Computed values

Crystal & Symmetry & System & Theory & Result \\
\hline
TiMoAl6 & P4/mmm & Hg substituting for Al (next to 8 Al and 4 Ti), 1 in 24 & PBEsol & substitution energy 0.96 eV \\
In6Se3S5 & R3m & Pb substituting for In (next to 4 S), 1 in 12 & r²SCAN & lattice constant a 7.976 Å; lattice constant c 19.70 Å; mean distance from the doped site to its 4 nearest neighbours 2.804 Å; change in volume per atom 1.409 % \\
A15 Mo₃Pt & Pm3̄n & Co replacing Pt, 1 in 8 & PBEsol & substitution energy 0.79 eV \\
C₃Nb₅W & P3m1 & - & HSE06 & density of states within about 0.4 eV of the Fermi level 0.297 states/eV per atom \\